Simulation summary

Q: What does PBEsol on HSE06 geometries give for a complex of a B dopant on an Al site and a vacancy on the Al sublattice in wurtzite AlN (charge 0, spin 3/2, about C1 symmetry, nucleus: N with 3 Al at 1.86 to 1.88 Å, 3.76 Å from the atom with the most spin)?
A: The ¹⁴N Fermi contact hyperfine constant is 7.20 MHz, the ¹⁴N dipolar HFCC A_dip (A∥ = A_iso + 2A_dip) is 8.85 MHz, the ¹⁴N NQCC is 3.82 MHz and the site spin magnetisation (Voronoi-cell integration) is 0.599 electrons.

Task: estimate the PBEsol on HSE06 geometries result for a Pt dopant on a Si site in β-Si3N4 (charge -1, spin 1/2, about C1 symmetry, nucleus: N with 2 Si at 1.66 to 1.67 Å and 1 Pt at 1.97 Å, 1.97 Å from the atom with the most spin).
Answer: ¹⁴N Fermi contact hyperfine constant 3.77 MHz, ¹⁴N dipolar HFCC A_dip (A∥ = A_iso + 2A_dip) 3.24 MHz, ¹⁴N NQCC -1.78 MHz and site spin magnetisation (Voronoi-cell integration) 0.066 electrons

Task: estimate the HSE06 hybrid DFT result for a Na dopant on a Ga site in α-GaN (charge +1, spin 3/2, about C3v symmetry, nucleus: N with 3 Ga at 1.94 to 1.96 Å and 1 Na at 2.23 Å, with the most spin, mean of 3 alike).
Answer: ¹⁴N Fermi contact hyperfine constant 8.33 MHz, ¹⁴N dipolar HFCC A_dip (A∥ = A_iso + 2A_dip) 11.7 MHz, ¹⁴N NQCC 3.94 MHz, quadrupolar asymmetry parameter ηQ 0.03, site spin magnetisation (Voronoi-cell integration) 0.750 electrons and Ns↑ − Ns↓ in the atom's PAW sphere 0.019 electrons

Task: estimate the PBEsol on HSE06 geometries result for a complex of a N dopant on an O site and a N dopant on an O site in alpha-Al2O3 (charge +1, spin 1/2, about C1 symmetry, nucleus: N with 1 N at 1.42 Å and 3 Al at 1.93 to 2.05 Å, part of the defect and with the most spin).
Answer: ¹⁴N Fermi contact hyperfine constant 12.7 MHz, ¹⁴N dipolar HFCC A_dip (A∥ = A_iso + 2A_dip) 25.4 MHz, ¹⁴N NQCC -4.78 MHz and site spin magnetisation (Voronoi-cell integration) 0.490 electrons

Q: What does DD-PBE0 on HSE06 geometries give for N on O's site next to interstitial H in Si2N2O [Cmc21] (charge +1, spin 1/2, about Cs symmetry, nucleus: N with 3 Si at 1.70 to 1.74 Å, 2.74 Å from the atom with the most spin, mean of 2 alike)?
A: The ¹⁴N Fermi contact hyperfine constant is 1.80 MHz, the ¹⁴N dipolar HFCC A_dip (A∥ = A_iso + 2A_dip) is 2.57 MHz, the ¹⁴N NQCC is -1.84 MHz and the site spin magnetisation (Voronoi-cell integration) is 0.043 electrons.

Task: estimate the DD-PBE0 on HSE06 geometries result for a complex of a N dopant on an O site and a N dopant on an O site in α-quartz SiO2 [P3_221, trigonal] (charge +1, spin 1/2, about C1 symmetry, nucleus: N with 1 N at 1.38 Å and 2 Si at 1.85 to 1.86 Å, part of the defect, 1.38 Å from the atom with the most spin).
Answer: ¹⁴N Fermi contact hyperfine constant 27.9 MHz, ¹⁴N dipolar HFCC A_dip (A∥ = A_iso + 2A_dip) 25.3 MHz, ¹⁴N NQCC 3.92 MHz and site spin magnetisation (Voronoi-cell integration) 0.462 electrons

Q: What does PBEsol on HSE06 geometries give for a complex of a N dopant on an As site and a vacancy on the As sublattice in zinc-blende GaAs [F-43m, cubic] (charge 0, spin 1/2, about C1 symmetry, nucleus: N with 4 Ga at 2.04 to 2.07 Å, part of the defect, 2.07 Å from the atom with the most spin) (remark: this charge is never the stable one)?
A: The ¹⁴N Fermi contact hyperfine constant is 36.1 MHz, the ¹⁴N dipolar HFCC A_dip (A∥ = A_iso + 2A_dip) is 2.72 MHz, the ¹⁴N NQCC is -0.46 MHz and the site spin magnetisation (Voronoi-cell integration) is 0.072 electrons.

Q: What does DD-PBE0 on HSE06 geometries give for a N dopant on an O site in MgO [Fm-3m, cubic] (charge +1, spin 1, about D3d symmetry, nucleus: N with 6 Mg at 2.22 Å, part of the defect and with the most spin)?
A: The ¹⁴N Fermi contact hyperfine constant is 10.1 MHz, the ¹⁴N dipolar HFCC A_dip (A∥ = A_iso + 2A_dip) is -19.4 MHz, the ¹⁴N NQCC is -7.54 MHz and the site spin magnetisation (Voronoi-cell integration) is 1.579 electrons.

Task: estimate the PBEsol on HSE06 geometries result for H at an interstitial site in hexagonal BN (at the measured lattice, charge 0, spin 1/2, about C3v symmetry, nucleus: N with 3 B at 1.44 to 1.48 Å, 2.13 Å from the atom with the most spin, mean of 3 alike) (remark: this charge is never the stable one).
Answer: ¹⁴N Fermi contact hyperfine constant 10.3 MHz, ¹⁴N dipolar HFCC A_dip (A∥ = A_iso + 2A_dip) 5.86 MHz, ¹⁴N NQCC 0.66 MHz and site spin magnetisation (Voronoi-cell integration) 0.109 electrons

Task: estimate the HSE06 hybrid DFT result for a complex of a N dopant on an O site and interstitial Zn in wurtzite ZnO (charge +2, spin 1/2, about C1 symmetry, nucleus: N with 5 Zn at 1.97 to 2.20 Å, part of the defect and with the most spin).
Answer: ¹⁴N Fermi contact hyperfine constant 23.4 MHz, ¹⁴N dipolar HFCC A_dip (A∥ = A_iso + 2A_dip) 33.4 MHz, ¹⁴N NQCC 4.89 MHz, quadrupolar asymmetry parameter ηQ 0.10, site spin magnetisation (Voronoi-cell integration) 0.730 electrons and Ns↑ − Ns↓ in the atom's PAW sphere 0.018 electrons

Task: estimate the HSE06 hybrid DFT result for a complex of a N dopant on an O site and a vacancy on the O sublattice in ordered Hf0.5Zr0.5O2 [Pc, monoclinic] (polar orthorhombic phase, Hf and Zr in alternate (001) planes, charge 0, spin 1/2, on the O site with 1 Hf and 2 Zr at a mean 2.11 Å and the O site with 2 Hf and 2 Zr at a mean 2.19 Å, about C1 symmetry, nucleus: N with 2 Zr at 2.07 to 2.23 Å and 2 Hf at 2.13 to 2.15 Å, part of the defect, 4.47 Å from the atom with the most spin).
Answer: ¹⁴N Fermi contact hyperfine constant 3.20 MHz, ¹⁴N dipolar HFCC A_dip (A∥ = A_iso + 2A_dip) 1.79 MHz, site spin magnetisation (Voronoi-cell integration) 0.059 electrons, Ns↑ − Ns↓ in the atom's PAW sphere 0.001 electrons and p contribution to the site's PAW-sphere spin magnetisation 0.018 electrons

Task: estimate the HSE06 hybrid DFT result for N at an interstitial site in monoclinic ZrO2 [P2_1/c, monoclinic] (charge +2, spin 1/2, about C1 symmetry, nucleus: N with 2 O at 1.35 to 1.36 Å and 3 Zr at 2.41 to 2.93 Å, part of the defect and with the most spin).
Answer: ¹⁴N Fermi contact hyperfine constant 44.6 MHz, ¹⁴N dipolar HFCC A_dip (A∥ = A_iso + 2A_dip) 42.3 MHz, ¹⁴N NQCC 5.12 MHz, quadrupolar asymmetry parameter ηQ 0.38, site spin magnetisation (Voronoi-cell integration) 0.670 electrons and Ns↑ − Ns↓ in the atom's PAW sphere 0.024 electrons